| Crystal | Case | Method | Remark | Segregation energy at the most favorable segregation site, referenced to the lowest-energy bulk Cu site (negative means segregation is favorable) [eV] |
|---|---|---|---|---|
| N at the Σ17 symmetric tilt GB in fcc Cu with boundary plane (410) and tilt axis [001] | 1.26 solutes per nm² of boundary | PBEsol | the same calculation in r2SCAN missed its lab check | -1.02 |